Calculated properties

magnesium ditelluride in Pnnm, no. 58 / r²SCAN+rVV10 / formation energy: -0.67 eV per atom
Ag2FeCrSe4 in R3m, no. 160 / r²SCAN / net magnetic moment: 0.37 μB per atom
(210)-oriented Zr2W3Re surface in P4332, no. 212 / r²SCAN / surface energy: 3.28 J/m²
Mg4Pd3Sb4 in P-43m, no. 215 / r²SCAN / bulk modulus: 73 GPa
diarsenic triselenide in C2/m, no. 12 / r²SCAN+D4 / formation energy: -0.12 eV per atom [experiment: As2Se3 (phase not stated): formation enthalpy = -103 kJ/mol (single crystal, 298.15 K, uncertainty 21 kJ/mol, direct synthesis calorimetry)]
KNiGe in P4/nmm / r²SCAN+rVV10 / shear modulus: 14 GPa / Young's modulus: 36 GPa
(103)-oriented Cr2Al surface in I4/mmm, no. 139 / r²SCAN / surface energy: 2.24 J/m²
(0001)-oriented Sr2Ca5Cd2Se3S6 surface in P-3m1, no. 164 / r²SCAN+rVV10 (remark: may be polar) / surface energy: 1.83 J/m²
Zr3InC in Pm-3m, no. 221 / r²SCAN / density: 6.98 g/cm³ / energy above competing phases: 37 meV/atom / cohesive energy: 6.06 eV/atom / states at Fermi level: 0.45 per eV per atom
LiAgB2S4 in I-4, (102) surface / r²SCAN / surface energy: 0.39 J/m²
CsAgTe in P4/nmm, no. 129 / r²SCAN / shear modulus: 8 GPa / Young's modulus: 21 GPa
CsTlLa2Th2Ti2O12 in Pmma, no. 51 / r²SCAN / formation energy: -3.39 eV per atom
Sm5Pt2Sb in I4/mcm, no. 140 / r²SCAN / density: 9.71 g/cm³ / energy above competing phases: 16 meV/atom / states at Fermi level: 0.79 per eV per atom
LuNi4 in P3112, no. 151 / r²SCAN / shear modulus: 71 GPa / Young's modulus: 187 GPa
BaPt4Sb6 in R-3 / r²SCAN+rVV10 / density: 10.10 g/cm³ / energy above competing phases: 25 meV/atom / cohesive energy: 4.64 eV/atom
N3SO2F in Cc, (100) surface / r²SCAN+rVV10 / surface energy: 0.17 J/m²
SrY2Ge2Te in Pmmn, no. 59 / r²SCAN / net magnetic moment: 0.00 μB per atom
Sr3HfTiGeO9 in P3m1, (01-11) surface / r²SCAN / surface energy: 1.26 J/m²
Rb2Zn6O7 in Pnnm, no. 58 / r²SCAN+rVV10 / net magnetic moment: 0.00 μB per atom
Ti2ZnO in Cmcm / r²SCAN / elongation of the equilibrium shape: 1.02 / flatness of the equilibrium shape: 1.06 / share of the equilibrium shape on its main form of face: 36 % / mean surface energy of the equilibrium shape: 1.60 J/m² / formation energy of a 5 nm particle: -1.307 eV per atom / sphericity of the equilibrium shape: 0.93
FeSi-type rhenium monosilicide / r²SCAN / formation energy: -0.29 eV per atom [experiment: formation enthalpy = -52.7 kJ/mol (cubic, 298 K, uncertainty 20.9 kJ/mol)]
FeGa(AsO4)2 in C2/m, no. 12 / r²SCAN+U / net magnetic moment: 0.00 μB per atom
MgZn5BeAl10GeO24 in Cm, no. 8 / r²SCAN / net magnetic moment: 0.00 μB per atom
Rb2GeCl4 in Pnma, no spin / r²SCAN+rVV10 / volume: 30.1 Å³ per atom
Sr3Al2Hf2SiO12 in I41/acd, no. 142 / HSE / volume: 12.9 Å³ per atom
Ta3Al2C2 in R-3m, no. 166 / r²SCAN / net magnetic moment: 0.00 μB per atom
AgInSn2Se2S4 in I41/amd, no. 141 / r²SCAN / density: 5.20 g/cm³ / energy above competing phases: 5 meV/atom / cohesive energy: 3.37 eV/atom
(331)-oriented Zn3BeSe4 surface in P-43m, no. 215 / r²SCAN / surface energy: 0.61 J/m²
Ba2Sr6Hf2Sn2O14SeS in C2, no. 5 / r²SCAN / hole self-trapping energy: 0.23 eV / depth of the self-trapped hole's level: 1.39 eV
Hf2(CN2)N2 in P-3m1, no. 164 / HSE / computed least direct gap: 3.87 eV
CdSnF6 in P42/n / r²SCAN+rVV10 / formation energy: -2.66 eV per atom
(20-1)-oriented ZnBe4Se4S surface in P21, no. 4 / r²SCAN+rVV10 / surface energy: 0.64 J/m²